When rhombohedral GaPt6Ba2Ge (space group #166) is calculated with HSE06, the density of states within about 0.4 eV of the Fermi level is 0.326 states/eV per atom.
When tetragonal Ni4MgP2 (space group #136) is calculated with AM05, the density of states within about 0.4 eV of the Fermi level is 0.527 states/eV per atom.
When monoclinic CuAg2La4Mg (space group #12) is calculated with HSE06, the density of states within about 0.4 eV of the Fermi level is 0.828 states/eV per atom.
When a neutral Pt vacancy (site 3 of 4) in Hf2Pt9Ga (space group P4/mmm) (24-atom cell) is calculated with HISS, the density of states within about 0.4 eV of the Fermi level is 0.309 states/eV per atom.
When Bi at the Ti position (Bi_{Ti}) (6-fold site) in cubic CoTi2 (space group #227) (substitution level 1/16) is calculated with GGA-PBEsol, the density of states within about 0.4 eV of the Fermi level is 1.128 states/eV per atom.
When a neutral vacancy on the P sublattice (V_{P}) in tetragonal SnSr4P (space group #123) (24 atoms/cell) is calculated with GGA-PBEsol, the density of states within about 0.4 eV of the Fermi level is 0.515 states/eV per atom.
We ran SCAN+rVV10 on trigonal AlAgY (space group #156) and found that its density of states within about 0.4 eV of the Fermi level is 0.527 states/eV per atom.
When a neutral vacancy on the Te sublattice (V_{Te}) in rhombohedral Hf2BTe (space group #166) (28 atoms/cell) is calculated with HSE06, the density of states within about 0.4 eV of the Fermi level is 0.330 states/eV per atom.
When cubic Ti4As3 (space group #220) is calculated with HISS, the density of states within about 0.4 eV of the Fermi level is 0.569 states/eV per atom.
When Y2PdGe2 (space group P4/mbm) is calculated with HSEsol, the density of states within about 0.4 eV of the Fermi level is 0.473 states/eV per atom.
We ran r²SCAN on a neutral vacancy on the Au sublattice (V_{Au}) (next to 5 In and 3 Sn) in triclinic Sn3In4Au4Sb (space group #1) (36 atoms/cell) and found that its density of states within about 0.4 eV of the Fermi level is 0.380 states/eV per atom.
When tetragonal NiNb4P (space group #124) is calculated with r2SCAN+rVV10, the density of states within about 0.4 eV of the Fermi level is 0.781 states/eV per atom.
We ran GGA-PBEsol on a neutral vacancy on the Pt sublattice (V_{Pt}) in cubic PdPtZr6 (space group #200) (32 atoms/cell) and found that its density of states within about 0.4 eV of the Fermi level is 1.168 states/eV per atom.
We ran HSE06 on a neutral Sn interstitial in Ag6InSn (space group P-6m2) (24-atom cell) (remark: doubtful) and found that its density of states within about 0.4 eV of the Fermi level is 0.229 states/eV per atom.
We ran v2-sregTM on Ag at the Al position (Ag_{Al}) (next to 3 C) in rhombohedral Al8C3N4 (space group #166) (substitution level 1/24) and found that its density of states within about 0.4 eV of the Fermi level is 0.114 states/eV per atom.
When vanadium at the Ti position in rhombohedral Al5CuTi (space group #160) (substitution level 1/4) is calculated with r²SCAN, the density of states within about 0.4 eV of the Fermi level is 0.554 states/eV per atom.
We ran HISS on Cu at the Pt position (Cu_{Pt}) in cubic AgPtNb6 (space group #200) (substitution level 1/4) and found that its density of states within about 0.4 eV of the Fermi level is 0.817 states/eV per atom.
When a neutral In vacancy (site 6 of 6) in In9Ga2Sn (space group Pmmm) (24-atom cell) is calculated with SCAN+rVV10, the density of states within about 0.4 eV of the Fermi level is 0.437 states/eV per atom.
We ran r²SCAN on a neutral vacancy on the Ni sublattice (V_{Ni}) in tetragonal Cu3Ni (space group #123) (32 atoms/cell) (remark: doubtful: the cells may be in different spin or electronic states, so their differences needn't come from the stated change) and found that its density of states within about 0.4 eV of the Fermi level is 0.591 states/eV per atom.
We ran r²SCAN on La2Ag3CuAl4 (space group C222) and found that its density of states within about 0.4 eV of the Fermi level is 0.561 states/eV per atom.
When a neutral Rh vacancy (6-fold site) in AgRh5Se8 (space group I-4m2) (28-atom cell) is calculated with rev-vdW-DF2, the density of states within about 0.4 eV of the Fermi level is 0.567 states/eV per atom.
When Se at the Cu position (Se_{Cu}) (site 1 of 2) in tetragonal Cu3AsS4 (space group #121) (substitution level 1/12) is calculated with r2SCAN+D4, the density of states within about 0.4 eV of the Fermi level is 0.380 states/eV per atom.
We ran r²SCAN on a neutral Zn vacancy (site 1 of 3) in Sr4PdZn3 (space group Pmm2) (32-atom cell) and found that its density of states within about 0.4 eV of the Fermi level is 0.666 states/eV per atom.
When cubic In4AgCu3Zr4Mg4 (space group #215) is calculated with BEEF-vdW (remark: doubtful), the density of states within about 0.4 eV of the Fermi level is 0.568 states/eV per atom.